With DFT-HSE06, we obtain for H interstitial near the amorphous HfO2/amorphous SiO2 interface (1.8 Å inside a-HfO2 from interface 1, coordinated by 1 O (q = +1) or 2 Hf (q = -1), E_F = E_V of a-HfO2, H2 molecule reference) (remark: one site in one model; the H stays a proton, with its electrons on the stack's own atoms; not converged with the cell's size; not checked against measurements) a ΔH_f (q = 0) of 1.69 eV. With HSE06 (relaxed in HSE06), we obtain for V_O in a-In-Sn-Zn-O (In:Sn:Zn = 1:1:1) (mean over sites, Fermi level at the conduction band minimum, against ½O2) (remark: a learned potential made the glass; not checked against measurements) a charged-state formation energy (q = +2) of 2.51 eV. Calculations on SiH3 on CoSi2(111), Si termination, precovered with 2.7 (Cp) per nm² (surface cell area 1.49 nm²) with rev-vdW-DF2 (remark: this method missed its lab check on clean surfaces; the search may have missed a lower arrangement of the layer) yield a reaction energy of formation from gaseous SiH4 and gaseous H2 of -0.56 eV. Calculations on HCO on C2H5/Ru(0001) at a precoverage of 5.9 C2H5/nm² (surface cell area 1.02 nm²) with r²SCAN+rVV10//rev-vdW-DF2 (remark: the same calculation in rev-vdW-DF2 missed its lab check on clean surfaces; the layer rearranges into a higher form than its reference, and a lower one may exist; an adsorbed state may be short-lived) yield a ΔE_f (vs. CH4(g), H2O(g), H2(g)) of 1.89 eV and a weakening of adsorption relative to the clean surface (positive if weaker) of 0.66 eV. Calculations on AlH(CH3)/Br-covered γ-TiAl(110) (Al-terminated, 7.3 Br/nm²) (surface cell area 1.37 nm²) with optB88-vdW//rev-vdW-DF2 (remark: the same calculation in rev-vdW-DF2 missed its lab check on clean surfaces; the surface itself rearranges; the layer rearranges into a lower form than its reference; an adsorbed state may be short-lived; the layer has a lower arrangement that the search missed; may include a further rebuilding of the surface) yield a formation energy with respect to solid Al and gas-phase CH4 of -0.32 eV and a weakening of adsorption relative to the clean surface (positive if weaker) of 0.08 eV. Calculations on the SiH3SiH2 adsorbate on a tetragonal MoSi2(112) slab with Si termination and a pre-existing F adlayer of 14.5 atoms nm⁻² (surface cell area 1.24 nm²) with optB88-vdW//rev-vdW-DF2 (remark: the same calculation in rev-vdW-DF2 missed its lab check on clean surfaces; the surface itself rearranges; the layer rearranges into a higher form than its reference, and a lower one may exist; an adsorbed state may be short-lived; the layer has a lower arrangement that the search missed; may include a further rebuilding of the surface) yield a reaction energy of formation from gaseous SiH4 and gaseous H2 of 0.03 eV and a weakening of adsorption relative to the clean surface (positive if weaker) of 0.97 eV. Calculations on a Si vacancy near the interface of SiO2 on Si0.5Ge0.5(001) strained to Si (2.2 Å into the Si0.5Ge0.5 from interface 1, at a site bonded to 2 Ge + 2 Si, Fermi level at the VBM of Si0.5Ge0.5, against Si) with DFT-r2SCAN (remark: one site in one model; not converged with the cell's size; not checked against measurements) yield a ΔH_f (q = 0) of 1.80 eV. Calculations on C at an interstitial site near the interface between (0001)-oriented 4H-SiC and its Al2O3 overlayer (4.4 Å into the amorphous Al2O3 from interface 2, the C face, (000-1), of 4H-SiC against Al2O3, bonded to 1 Al + 2 O at charge +2, bonded to 3 Al + 1 O at charge -2, Fermi level at the VBM of 4H-SiC, against graphite) with DFT-r2SCAN (remark: one site in one model; includes a wider rearrangement of the stack; not converged with the cell's size; not checked against measurements) yield a ΔH_f (q = +1) of 3.75 eV. With PBEsol on r²SCAN geometries, we obtain for a neutral palladium vacancy in dipalladium silicide (Pd2Si) (P-62m, No. 189) (element-rich limits at μ_i = μ_i(pure element) or where a vacancy formation energy reaches zero, other compounds neglected) (remark: not checked against measurements) a defect formation energy (Pd-rich) of 1.71 eV and a defect formation energy (Si-rich) of 0.57 eV. Calculations on an O vacancy near the interface of HfO2/SiO2 on Si(001) (0.4 Å into the amorphous SiO2 from interface 3, the second interface of SiO2 with HfO2, at a site bonded to 2 Hf + 1 Si, Fermi level at the VBM of Si, against O2 molecules) with DFT-r2SCAN (remark: one site in one model; not converged with the cell's size; not checked against measurements) yield a ΔH_f (q = +2) of 6.64 eV. Calculations on surface-bound CH3NH on aluminum-terminated NiAl(100) with RPBE//rev-vdW-DF2 (remark: the same calculation in rev-vdW-DF2 missed its lab check) yield a ΔE_f (vs. CH4(g), NH3(g), H2(g)) of -0.10 eV. With RPBE//rev-vdW-DF2, we obtain for cyclo-CCCCCHCH adsorbed on the Si/Ti-terminated Ti5Si3(0001) surface (remark: the same calculation in rev-vdW-DF2 missed its lab check; the program warned about an electronic state) a reaction energy of formation from gaseous CH4 and gaseous H2 of 9.08 eV. With HISS, we obtain for B interstitial near the amorphous Al2O3/amorphous InGaZn4O7 interface (1.2 Å into the amorphous InGaZn4O7 from interface 1, bonded to 3 O at charge +3, bonded to 3 O at charge +1, Fermi level at the VBM of amorphous InGaZn4O7, against α-rhombohedral B) (remark: one site in one model; includes a wider rearrangement of the stack; not converged with the cell's size; not checked against measurements) a ΔH_f (q = +1) of -3.06 eV. With DFT-HSE06, we obtain for interstitial H near the interface of Si2N2O on Si(001) (5.6 Å into the Si from interface 1, bonded to 2 Si at charge +1, bonded to 1 Si at charge -1, Fermi level at the VBM of Si, against H2 molecules) (remark: one site in one model; not checked against measurements) a ΔH_f (q = +1) of 0.80 eV and a ΔH_f (q = 0) of 1.75 eV. With r²SCAN+rVV10//rev-vdW-DF2, we obtain for SiH3SiH2 adsorbed on Ir(111) precovered with 1.9 hfac per nm² (1.61 nm² cell, hfac: hexafluoroacetylacetonate) (remark: the same calculation in rev-vdW-DF2 missed its lab check on clean surfaces; an adsorbed state may be short-lived; only a state on top of the layer, and a chemisorbed one may have been missed) a reaction energy of formation from gaseous SiH4 and gaseous H2 of 1.48 eV. Calculations on Hf(NH2)Br4/HfN(100) with mixed Hf/N termination with RPBE//rev-vdW-DF2 (remark: the same calculation in rev-vdW-DF2 missed its lab check) yield a reaction energy to form it from solid hafnium and gaseous HBr, NH3 and H2 of -9.12 eV. Calculations on C interstitial near the amorphous SiO2/amorphous InGaZnO4 interface (1.4 Å into the amorphous InGaZnO4 from interface 2, bonded to 1 Ga + 2 O at charge +2, bonded to 2 O + 1 Zn at charge 0, Fermi level at the VBM of amorphous InGaZnO4, against graphite) with DFT-r2SCAN (remark: one site in one model; includes a wider rearrangement of the stack; not checked against measurements) yield a ΔH_f (q = +1) of 1.39 eV. Calculations on nitrogen on the oxygen site near the interface of a-HfO2 on a-InGaZn4O7 (5.5 Å into the amorphous HfO2 from interface 2, at a site bonded to 4 Hf, Fermi level at the VBM of amorphous InGaZn4O7, against N2 molecules and O2 molecules) with DFT-r2SCAN (remark: one site in one model; not checked against measurements) yield a ΔH_f (q = 0) of 5.55 eV and a ΔH_f (q = -1) of 6.35 eV. Calculations on adsorbed CH3C(CH2)O on W(110) with optB88-vdW//rev-vdW-DF2 (remark: the same calculation in rev-vdW-DF2 missed its lab check) yield a ΔE_f (vs. CH4(g), H2O(g), H2(g)) of 0.93 eV. Calculations on V_O in a-In-Al-Zn-O (In:Al:Zn = 3:1:2) (mean over sites, Fermi level at the conduction band minimum, against ½O2) with DFT-HSE06 (remark: a learned potential made the glass; not checked against measurements) yield a charged-state formation energy (q = +2) of 2.99 eV. Calculations on N on O's site in amorphous In-Ga oxide (In:Ga = 1:5) (mean over 5 sites with 4 Ga around the defect's anion, Fermi level at the conduction band minimum, against ½N2 and ½O2) with DFT-HSE06 (remark: a learned potential made the glass; not checked against measurements, and a related check on crystals missed) yield a charged-state formation energy (q = -1) of 3.30 eV. Calculations on a near-interface Ga vacancy, SiO2 on the polar faces of GaN (GaN side of interface 1, 3.3 Å in, Ga-face GaN(0001) in contact with SiO2, bonded to 4 N, E_F at VBM of GaN, against α-Ga) with HISS (remark: one site in one model; not converged with the cell's size; a hybrid's energy for a metal is a doubtful reference; not checked against measurements) yield a ΔH_f (q = -2) of 11.11 eV and a ΔH_f (q = -3) of 13.80 eV. Calculations on As on Si's site near the interface of pseudomorphic Si0.75Ge0.25 on Si(001) (2.0 Å into the Si from interface 1, at a site bonded to 4 Si, Fermi level at the VBM of Si0.75Ge0.25, against grey As and Si) with HISS (remark: one site in one model; not checked against measurements) yield a ΔH_f (q = +1) of -0.47 eV. With RPBE//rev-vdW-DF2, we obtain for COOH on PF3/Mo(110) at a precoverage of 3.6 PF3/nm² (surface cell area 1.12 nm²) (remark: the same calculation in rev-vdW-DF2 missed its lab check on clean surfaces) a ΔE_f (vs. H2O(g), CH4(g), H2(g)) of 1.32 eV and a weakening of adsorption relative to the clean surface (positive if weaker) of -0.22 eV.